At the HSE06 (partly with r2SCAN force constants) + T-matrix and Boltzmann transport level, a bismuth atom occupying a carbon lattice site in 4H-SiC (4H polytype, hexagonal (h) C site, charge +1, no free-carrier scattering, 1e20 defects/cm³, averaged over directions) (remark: the same calculation in r2SCAN missed its lab check on dopants that give free carriers; the defect's scattering is probably a little low; from a small supercell, whose images affect the defect strongly) shows a phononic thermal conductivity kph at 200 K of 161 W m⁻¹ K⁻¹, a phononic thermal conductivity kph at 400 K of 105 W m⁻¹ K⁻¹ and a phononic thermal conductivity kph at 600 K of 80.0 W m⁻¹ K⁻¹.
At the PBEsol (partly with r2SCAN force constants) + T-matrix and Boltzmann transport level, an yttrium atom occupying an indium lattice site in InP (neutral, 1e20 defects/cm³) (remark: the same calculation in r2SCAN missed its lab check) shows a phononic thermal conductivity kph at 200 K of 30.2 W m⁻¹ K⁻¹, a phononic thermal conductivity kph at 400 K of 16.7 W m⁻¹ K⁻¹ and a phononic thermal conductivity kph at 600 K of 11.3 W m⁻¹ K⁻¹.
According to r2SCAN + T-matrix and Boltzmann transport, Nb on Si's site in diamond cubic Si [Fd-3m] (charge +1, Nb relaxed off the site, no free-carrier scattering, 1e20 defects/cm³) (remark: this method missed its lab check on dopants that give free carriers) has a phononic thermal conductivity kph at 200 K of 92.4 W m⁻¹ K⁻¹, a phononic thermal conductivity kph at 400 K of 51.5 W m⁻¹ K⁻¹ and a phononic thermal conductivity kph at 600 K of 37.3 W m⁻¹ K⁻¹.
According to r2SCAN + T-matrix and Boltzmann transport, an aluminum atom occupying a boron lattice site in zinc blende BP [F-43m] (neutral, 1e20 defects/cm³) (remark: this method missed its lab check) has a phononic thermal conductivity kph at 200 K of 387 W m⁻¹ K⁻¹, a phononic thermal conductivity kph at 400 K of 169 W m⁻¹ K⁻¹ and a phononic thermal conductivity kph at 600 K of 116 W m⁻¹ K⁻¹.
At the PBEsol (partly with r2SCAN force constants) + T-matrix and Boltzmann transport level, an arsenic atom occupying an oxygen lattice site in MgO (neutral, 1 unpaired electron, 1e20 defects/cm³) (remark: the same calculation in r2SCAN missed its lab check; leaves out scattering by the defect's spin or reorientation; sensitive to a small gap between the defect's levels) shows a phononic thermal conductivity kph at 200 K of 43.2 W m⁻¹ K⁻¹, a phononic thermal conductivity kph at 400 K of 25.9 W m⁻¹ K⁻¹ and a phononic thermal conductivity kph at 600 K of 18.1 W m⁻¹ K⁻¹.
At the HSE06 (partly with r2SCAN force constants) + T-matrix and Boltzmann transport level, a magnesium interstitial in GaN (charge +2, no free-carrier scattering, 1e20 defects/cm³, averaged over directions) (remark: the same calculation in r2SCAN missed its lab check on dopants that give free carriers; the defect's scattering is probably a little low) shows a phononic thermal conductivity kph at 200 K of 199 W m⁻¹ K⁻¹, a phononic thermal conductivity kph at 400 K of 93.1 W m⁻¹ K⁻¹ and a phononic thermal conductivity kph at 600 K of 63.8 W m⁻¹ K⁻¹.
According to HSE06 (partly with r2SCAN force constants) + T-matrix and Boltzmann transport, a cerium substitutional in cubic diamond (C) (charge +2, no free-carrier scattering, 1e20 defects/cm³) (remark: the same calculation in r2SCAN missed its lab check on dopants that give free carriers; from a small supercell, whose images affect the defect strongly) has a phononic thermal conductivity kph at 200 K of 551 W m⁻¹ K⁻¹, a phononic thermal conductivity kph at 400 K of 377 W m⁻¹ K⁻¹ and a phononic thermal conductivity kph at 600 K of 354 W m⁻¹ K⁻¹.
At the HSE06 (partly with r2SCAN force constants) + T-matrix and Boltzmann transport level, V_N in BN [F-43m] (charge +3, no free-carrier scattering, 1e20 defects/cm³) (remark: the same calculation in r2SCAN missed its lab check on dopants that give free carriers; the defect's scattering is probably a little low; a lower structure may have been missed; this charge state may not be the stable one) shows a phononic thermal conductivity kph at 200 K of 528 W m⁻¹ K⁻¹, a phononic thermal conductivity kph at 400 K of 232 W m⁻¹ K⁻¹ and a phononic thermal conductivity kph at 600 K of 191 W m⁻¹ K⁻¹.
According to PBEsol (partly with r2SCAN force constants) + T-matrix and Boltzmann transport, a carbon atom occupying an oxygen lattice site in beta-Ga2O3 (threefold (two tetrahedral Ga neighbors) O site, neutral, C relaxed off the site, 1e20 defects/cm³, averaged over directions) (remark: the same calculation in r2SCAN missed its lab check) has a phononic thermal conductivity kph at 200 K of 23.7 W m⁻¹ K⁻¹, a phononic thermal conductivity kph at 400 K of 11.1 W m⁻¹ K⁻¹ and a phononic thermal conductivity kph at 600 K of 7.41 W m⁻¹ K⁻¹.
At the HSE06 (partly with r2SCAN force constants) + T-matrix and Boltzmann transport level, a hydrogen atom occupying an oxygen lattice site in GaInZnO4 [R3m] (ordered model, (1 Ga + 3 Zn)-coordinated O site, charge +1, no free-carrier scattering, 1e20 defects/cm³, averaged over directions) (remark: the same calculation in r2SCAN missed its lab check on dopants that give free carriers; the defect's scattering is probably a little low; the real, disordered material conducts heat much less well) shows a phononic thermal conductivity kph at 200 K of 33.9 W m⁻¹ K⁻¹, a phononic thermal conductivity kph at 400 K of 15.2 W m⁻¹ K⁻¹ and a phononic thermal conductivity kph at 600 K of 9.94 W m⁻¹ K⁻¹.
According to r2SCAN + T-matrix and Boltzmann transport, an indium atom occupying a silicon lattice site in beta-Si3N4 (charge -1, no free-carrier scattering, 1e20 defects/cm³, averaged over directions) (remark: this method missed its lab check on dopants that give free carriers; the defect's scattering is probably a little low; may not be converged in the phonon mesh; this method makes the pure crystal's conductivity far too high) has a phononic thermal conductivity kph at 200 K of 83.1 W m⁻¹ K⁻¹, a phononic thermal conductivity kph at 400 K of 51.9 W m⁻¹ K⁻¹ and a phononic thermal conductivity kph at 600 K of 39.1 W m⁻¹ K⁻¹.
At the PBEsol (partly with r2SCAN force constants) + T-matrix and Boltzmann transport level, a boron atom occupying an arsenic lattice site in InAs (charge -2, no free-carrier scattering, 1e20 defects/cm³) (remark: the same calculation in r2SCAN missed its lab check on dopants that give free carriers; the defect's scattering is probably a little low; the host's gap nearly or wholly closes in this functional) shows a phononic thermal conductivity kph at 200 K of 23.0 W m⁻¹ K⁻¹, a phononic thermal conductivity kph at 400 K of 11.2 W m⁻¹ K⁻¹ and a phononic thermal conductivity kph at 600 K of 7.14 W m⁻¹ K⁻¹.
According to r2SCAN + T-matrix and Boltzmann transport, a germanium atom occupying an aluminum lattice site in AlN (charge +1, no free-carrier scattering, 1e20 defects/cm³, averaged over directions) (remark: this method missed its lab check on dopants that give free carriers; the defect's scattering is probably a little low) has a phononic thermal conductivity kph at 200 K of 294 W m⁻¹ K⁻¹, a phononic thermal conductivity kph at 400 K of 142 W m⁻¹ K⁻¹ and a phononic thermal conductivity kph at 600 K of 96.4 W m⁻¹ K⁻¹.